Formula; System; Method; Remark; Site-to-site variation (1σ) in the Zn 2p core-level shift across the 12 sites where the atom in question is Zn [eV]
InGaZnO4 (amorphous, low density, 5.24 g/cm³); nearest metal to an H on metal at interstitial H (charge -1); HSE06 ΔSCF on r2SCAN geometries; "not checked against measurements; a learned potential made the glass; some sites aren't minima in HSE06; some sites include a lasting rearrangement of the glass; most sites probably have a lower form"; 0.33